According to r2SCAN+rVV10, Cu<sub>4</sub>SiP<sub>8</sub> (I4<sub>1</sub>/a) has a shear modulus of 62 GPa and a Young's modulus of 154 GPa.
According to r2SCAN+rVV10, half-Heusler YbNiSb has an energy of formation of -0.79 eV/atom.
According to a fit to the RPA's screening (on r2SCAN's bands), wolframite InTaO4 (P2/c) has an inverse range of the screening of 1.44 Å⁻¹.
At the HSE06, as a correction to r2SCAN+rVV10 level, the (001) surface of BiS2 (C2/m) (remark: from the mean of two unlike faces) shows an ionisation energy by HSE06 at the most stable face of 5.24 eV and an electron affinity by HSE06 of 3.62 eV.